Simulation summary

zinc succinate (ZnH4C4O4) (C2); DFT-r2SCAN; static dielectric constant 3.9
λ-neodymium borate; DFT-r2SCAN; static dielectric constant 13.5; vs experimental value: static permittivity = 11 (ceramic, at microwave frequency)
ilmenite CoMnO3; PBEsol+U; static dielectric constant 16.3
Ba2InO3Cl (P4/nmm); DFT-r2SCAN; static dielectric constant 19.1